Compound; Case; Method; Remark; Lower bound on log10 of the ratio of uptake rates, Mo(110) to SiOCH, at 150 °C; Orders of magnitude by which uptake on Mo(110) is faster than on SiOCH at 150 °C, upper limit
bare Mo(110) versus methylated amorphous SiO2 (a model of SiOCH), with 2.8 Si-CH3 and 1.4 OH per nm²; "initial uptake of bis(ethylcyclopentadienyl)ruthenium after the inhibitor butanal (100 Pa; a full layer wherever it stays), precursor at 10 Pa"; transition-state theory on rev-vdW-DF2//r²SCAN+rVV10 (no better than guessing on published processes); "this method missed its lab check on sticking probabilities; first steps on ideal surfaces, not a film's selectivity; one patch of a glass that a learned potential made; the limits are for a further step that takes 1 s or no time; the slab may have a lower form; this approach missed its lab check on selectivity; uptake on Mo(110) may be too high; uptake on SiOCH may be too high"; -15.2; -12.2